Computed values

Au2Cu (P-62m), (10-10) surface, 13.0 Å film by DFT-HSE06 (remark: doubtful: it includes the strain energy of another functional's geometry) -> surface energy 1.0 J/m2
Ti2BN (Cmcm), (100) surface, 7.8 Å film by SevenNet-l3i5 (machine-learned potential) -> surface energy 2.7 J/m2
Ti4Nb4Rh (I4/mmm), (100) surface, 9.6 Å film by DFT-HSE06 (remark: doubtful: it includes the strain energy of another functional's geometry) -> surface energy 1.9 J/m2
RbHgBr3 (001) surface (C2/m), 20.4 Å thick film by PET-OMat-S (machine-learned potential) -> surface energy 0.0 J/m2
Bi2Si2O7 (110) surface (C2/m), 16.7 Å thick film by SG4 (remark: doubtful: it includes the strain energy of another functional's geometry) -> surface energy 0.6 J/m2
CsBiN (C2/m), (010) surface, 8.1 Å film by vdW-DF3-opt2 (remark: doubtful: it includes the strain energy of another functional's geometry) -> surface energy 0.3 J/m2
SrSn2Se3 (010) surface (Pmc21), 11.0 Å thick film by DFT-HSE06 -> surface energy 0.2 J/m2
Fe2PdAl2B2 (100) surface (Cmmm), 7.2 Å thick film by DFT-PBEsol -> surface energy 2.8 J/m2
MnAu2Sn6 (001) surface (Immm), 21.4 Å thick film by DFT-HSE06 (remark: doubtful: it includes the strain energy of another functional's geometry) -> surface energy 0.5 J/m2
Sc2HfGa (110) surface (P4/mmm), 4.5 Å thick film by DFT-HSE06 (remark: doubtful: it includes the strain energy of another functional's geometry) -> surface energy 1.3 J/m2
HfNb3C2N2 (010) surface (Cm), 6.1 Å thick film by DFT-PBEsol (remark: doubtful: the cells may differ in a second way, such as a distortion that only some of them made, so their differences needn't come from the stated change) -> surface energy 3.2 J/m2
NiWP2 (10-10) surface (P63/mmc), 5.7 Å thick film by DFT-HSE06 (remark: doubtful: it includes the strain energy of another functional's geometry) -> surface energy 2.0 J/m2
PtSbAs (001) surface (P21/c), 9.4 Å thick film by DFT-HSE06 (remark: doubtful: it includes the strain energy of another functional's geometry) -> surface energy 0.9 J/m2
CaHgO2 (11-20) surface (P63/mmc), 8.9 Å thick film by r2SCAN+D3(BJ)-ATM -> surface energy 0.8 J/m2
Hf2AlC MAX phase (P63/mmc), (11-20) surface, 6.5 Å film by PET-OMAD-S (machine-learned potential) -> surface energy 2.3 J/m2
Mg2CdZnS4 (010) surface (Cm), 6.0 Å thick film by DFT-r2SCAN -> surface energy 0.6 J/m2
IrNi5 (010) surface (Amm2), 7.6 Å thick film by PET-OMat-S (machine-learned potential) -> surface energy 2.4 J/m2
Ra2YMoO6 (110) surface (Fm-3m), 6.0 Å thick film by DFT-r2SCAN -> surface energy 1.3 J/m2
TaNi3 (0001) surface (R-3m), 12.8 Å thick film by HISS (remark: doubtful: it includes the strain energy of another functional's geometry) -> surface energy 2.5 J/m2
Ca2MnBiO6 (C2/m), (010) surface, 5.6 Å film by DFT (LDA) (remark: not the ground state; doubtful: it includes the strain energy of another functional's geometry) -> surface energy 0.7 J/m2
Au2Ga2Sn (0001) surface (P63/mmc), 12.8 Å thick film by PET-MAD-S 1.6 (machine-learned potential) -> surface energy 0.8 J/m2
Rh4Co (11-20) surface (R-3m), 4.0 Å thick film by DFT-r2SCAN -> surface energy 2.4 J/m2
ScAuIn (11-20) surface (P63/mmc), 9.5 Å thick film by DFT-PBEsol -> surface energy 1.2 J/m2
Ta5Mo (110) surface (P4/mmm), 4.6 Å thick film by r2SCAN+SOC (remark: doubtful: it includes the strain energy of another functional's geometry) -> surface energy 2.7 J/m2
K2HgSnSe4 (I-42m), (001) surface, 10.4 Å film by DFT (LDA) (remark: doubtful: it includes the strain energy of another functional's geometry) -> surface energy 0.7 J/m2
Ti3TaSn2 (10-10) surface (P-3m1), 8.1 Å thick film by DFT-HSE06 (remark: doubtful: it includes the strain energy of another functional's geometry) -> surface energy 1.9 J/m2
HfZr2TiN4 (11-20) surface (P3m1), 7.7 Å thick film by DFT-PBEsol -> surface energy 2.8 J/m2
CaO2 (100) surface (Pna21), 10.5 Å thick film by DFT-HSE06 -> surface energy 1.2 J/m2
Sr2FeAuO6 (11-20) surface (R-3), 11.2 Å thick film by DFT-PBEsol (remark: not the ground state) -> surface energy 0.6 J/m2
AlB2 (11-20) surface (P6/mmm), 6.0 Å thick film by WC (remark: doubtful: it includes the strain energy of another functional's geometry) -> surface energy 2.3 J/m2
Li6S2Se (101) surface (I4/mmm), 7.9 Å thick film by DFT (LDA) (remark: doubtful: it includes the strain energy of another functional's geometry) -> surface energy 0.5 J/m2
V5Si (010) surface (Cmmm), 18.3 Å thick film by MACE-MPA-0 (machine-learned potential) -> surface energy 2.9 J/m2